Calculated properties

Compound  Space group  System  Functional  Remark  Result
rhombohedral Mn2Cd3Te5  R-3m, #166  ferromagnetic order  GGA-PBEsol  -  density of states within about 0.4 eV of the Fermi level 0.440 states/eV per atom; spin polarisation near the Fermi level 1.39 %; largest spin moment on one atom 4.025 μB
Ti5Ga4  P63/mcm  -2.4% biaxial strain in the (0001) plane  GGA-PBEsol  -  density of states within about 0.4 eV of the Fermi level 1.025 states/eV per atom; energy relative to the unstrained cell 17.10 meV/atom; mean in-plane stress, positive in tension -7.775 GPa
hexagonal Fe6LuGe3Si3  P-6m2, #187  -  GGA-PBEsol  -  density of states within about 0.4 eV of the Fermi level 0.819 states/eV per atom; spin polarisation near the Fermi level -45.51 %; largest spin moment on one atom 1.174 μB
orthorhombic Sn2Cu2AgNi3  Cmmm, #65  -  r2SCAN meta-GGA  -  density of states within about 0.4 eV of the Fermi level 0.487 states/eV per atom
trigonal Pb5Ge7  P3, #143  -  DFT-LDA  -  density of states within about 0.4 eV of the Fermi level 0.298 states/eV per atom; shear modulus (Hill average) 26.69 GPa; Young's modulus (Hill average) 68.08 GPa; elastic constant C11 86.02 GPa; elastic constant C12 34.55 GPa; elastic constant C13 27.39 GPa
tetragonal Al2Ir  I4/mcm, #140  using the IrCo2 cell parameters  revPBE  -  density of states within about 0.4 eV of the Fermi level 0.450 states/eV per atom
hexagonal Mn2Ti  P63/mmc, #194  -  r2SCAN meta-GGA  doubtful  density of states within about 0.4 eV of the Fermi level 0.634 states/eV per atom; spin polarisation near the Fermi level -18.67 %; largest spin moment on one atom 3.371 μB
rhombohedral Ni3VLi3O8  R-3m, #166  -  r²SCAN+rVV10  -  density of states within about 0.4 eV of the Fermi level 0.352 states/eV per atom; spin polarisation near the Fermi level 98.34 %; largest spin moment on one atom 1.147 μB
TaP4  P4/mmm  -  DFT-LDA  doubtful  density of states within about 0.4 eV of the Fermi level 0.356 states/eV per atom
Sc2Bi2AsCl  P3m1  on the lattice of Lu2Bi2AsCl  DFT-LDA  -  density of states within about 0.4 eV of the Fermi level 0.758 states/eV per atom
trigonal Al2Ta3Ti3C4  P-3m1, #164  ε_biax = +2.4% in the (0001) plane, all other strains zero  GGA-PBE  -  density of states within about 0.4 eV of the Fermi level 0.322 states/eV per atom; energy relative to the unstrained cell 21.05 meV/atom; mean in-plane stress, positive in tension 10.26 GPa
chromite (FeCr2O4)  -  ε_biax = +2% in the (001) plane, all other strains zero  r²SCAN+rVV10  doubtful  density of states within about 0.4 eV of the Fermi level 0.388 states/eV per atom; spin polarisation near the Fermi level 99.53 %
trigonal ReWS3Se  P3m1, #156  -  rVV10  -  density of states within about 0.4 eV of the Fermi level 0.491 states/eV per atom; spin polarisation near the Fermi level 9.81 %
312 MAX phase Ti3C2Ge  -  (0001) plane strained biaxially by +1.5%  AM05  -  density of states within about 0.4 eV of the Fermi level 0.308 states/eV per atom; energy relative to the unstrained cell 6.704 meV/atom; mean in-plane stress, positive in tension 6.009 GPa
MoVSe4  Pc  -  GGA-PBEsol  -  density of states within about 0.4 eV of the Fermi level 0.740 states/eV per atom; spin polarisation near the Fermi level 23.75 %; largest spin moment on one atom 1.223 μB
orthorhombic VHfTi2Si8  C222, #21  -  LAK  -  density of states within about 0.4 eV of the Fermi level 0.269 states/eV per atom
monoclinic Ni2GeSi  P21/m, #11  (001) plane strained biaxially by -1%  DFT-LDA  -  density of states within about 0.4 eV of the Fermi level 0.284 states/eV per atom; energy relative to the unstrained cell 2.516 meV/atom; mean in-plane stress, positive in tension -3.140 GPa
tetragonal Ti11MgSi8  P4/m, #83  (001) plane strained biaxially by +1.6%  GGA-PBEsol  -  density of states within about 0.4 eV of the Fermi level 0.748 states/eV per atom
hexagonal VTaN2  P-6, #174  -  DFT-LDA  -  density of states within about 0.4 eV of the Fermi level 0.248 states/eV per atom
hexagonal W3NbSe8  P-6m2, #187  -  rev-vdW-DF2  -  density of states within about 0.4 eV of the Fermi level 0.219 states/eV per atom
orthorhombic Nb2TaN3  Cmcm, #63  ordering with Cmcm symmetry, 44% of pairs unlike  DFT-LDA  -  density of states within about 0.4 eV of the Fermi level 0.201 states/eV per atom
Zr2Ti2Ge3Si5  C2  -  SCAN  -  density of states within about 0.4 eV of the Fermi level 0.334 states/eV per atom
trigonal Si3C2Ge  P3m1, #156  at p = 6 GPa  GFN1-xTB (tight binding)  doubtful: the average over energy may be far from the value at the Fermi level itself, and can even change the other way  density of states within about 0.4 eV of the Fermi level 0.287 states/eV per atom
Co8SiGe3  P-6m2  -  GGA-PBEsol  -  density of states within about 0.4 eV of the Fermi level 1.191 states/eV per atom